Computed values

When CaSe (Fm-3m) is measured, the static permittivity is 7.8. Within r²SCAN and r²SCAN+rVV10, B1 CaSe is found to have a static ε_r of 10.8.
Within HSE06 with spin–orbit coupling, BiI3 in P-31m is found to have an intrinsic Seebeck coefficient along the a axis at 900 K of -616 uV/K and a Seebeck tensor component S_cc at 900 K without doping of -385 uV/K.
Within DFT-r2SCAN, IrSb3 in Im-3 is found to have a constant-volume temperature coefficient of the bandgap at room temperature of -0.17 meV/K, an electron-phonon zero-point renormalization of the band gap (fixed lattice) of -23 meV and a constant-volume vibrational band-gap renormalisation at room temperature of -61 meV.
Within r²SCAN with spin–orbit coupling, As2SeS2 in P21/c (remark: The undoped crystal's own electrons and holes change the coefficient by 10 μV/K or more up to 10¹⁸ per cm³ at 900 K, and the second set's often at heavier doping and lower temperature too. Those values hang on the gap, and on giving electrons and holes the same relaxation time. r2SCAN usually makes a gap too narrow. HSE06 gives these bands a gap of 1.80 eV) is found to have a Seebeck coefficient α at 600 K without doping of -321 uV/K and a Seebeck coefficient α at 900 K without doping of -291 uV/K.
Within r²SCAN with spin–orbit coupling, HgCdS2 in R3m (remark: The undoped crystal's own electrons and holes change the coefficient by 10 μV/K or more up to 10¹⁸ per cm³ at 600 K and up to 10¹⁹ at 900 K, and the second set's often at heavier doping and lower temperature too. Those values, of which some even have their sign reversed, hang on the gap, and on giving electrons and holes the same relaxation time. r2SCAN usually makes a gap too narrow. HSE06 gives these bands a gap of 1.11 eV) is found to have an intrinsic σ/τ along the a axis at room temperature of 9.2e-05 ×10¹⁸ per Ω m s, an intrinsic σ/τ along the a axis at 600 K of 0.037 ×10¹⁸ per Ω m s, an intrinsic σ/τ along the a axis at 900 K of 0.33 ×10¹⁸ per Ω m s, a ratio of c-axis electrical conductivity to relaxation time at room temperature without doping of 7.6e-05 ×10¹⁸ per Ω m s, a ratio of c-axis electrical conductivity to relaxation time at 600 K without doping of 0.031 ×10¹⁸ per Ω m s and a ratio of c-axis electrical conductivity to relaxation time at 900 K without doping of 0.28 ×10¹⁸ per Ω m s.
Na4BeAlSi4O12Cl in I-4 (temperature: 600 K) was studied in DFT-r2SCAN, where its a-axis lattice thermal conductivity equals 2.1 W/mK, its lattice thermal conductivity along the b axis equals 2.1 W/mK and its κ_L,c equals 1.9 W/mK.
alpha-Mg4B2S6O25 (temperature: 600 K) was studied in DFT-r2SCAN, where its 50% thermal conductivity accumulation frequency at 100 nm grain size equals 62 cm^-1 and its 90% thermal conductivity accumulation frequency at 100 nm grain size equals 263 cm^-1.
Holes in NaSr3Be3(BO3)3F4 in R3m was studied in r²SCAN with spin–orbit coupling, where its maximum S²σ/τ at room temperature equals 7.6 ×10¹⁰ W/(m K² s), its maximum S²σ/τ at 600 K equals 13 ×10¹⁰ W/(m K² s) and its maximum S²σ/τ at 900 K equals 13 ×10¹⁰ W/(m K² s).